First-principles data

Sc3Ga2Al3N8 [Cm] by DFT (PBE) => hole conductivity effective mass (directional harmonic mean) 0.471 m_0
Hf2ZrSiO8 [Amm2], cell parameters taken from Hf2ZrTiO8 by DFT-LDA => calculated direct gap Eg,dir 3.349 eV